Calculated properties

- clean 2×1 Si(001) with all top-layer sites occupied by arsenic, neutral S atom on Si's site, 2.36 nm² cell: rev-vdW-DF2//r2SCAN+rVV10 (remark: r2SCAN+rVV10 missed its lab check; may include the trapping of the dopant's carrier) segregation energy from the ninth to the fourth atomic layer (under a dimer row), negative if favourable 0.07 eV, energy of the atom in the sixth layer relative to the ninth layer -0.01 eV